DFT results

γ-CuTi-type ZrAg
functional: MS2
cell parameter a: 3.463 angstrom
lattice parameter c: 6.568 angstrom
experimental value: a = 3.471, c = 6.603 Å (B11)

B6 Ba2 H4 O13 [P2₁, No. 4], on the r2SCAN structure
functional: an optimally tuned hybrid with spin-orbit coupling
calculated minimum vertical gap between the valence and conduction bands: 9.13 eV